Formula  Case  Functional  net Bader charge on Al in the ground state [e]  Change in Al Bader charge relative to the perfect crystal [e]
α-Al2O3  pair made of Al-site La and H at an interstitial site (La_Al–H_i), charge +1, atom: Al with 6 O at 1.84 to 1.98 Å, 2.3 Å from the defect  r²SCAN  2.51  0.00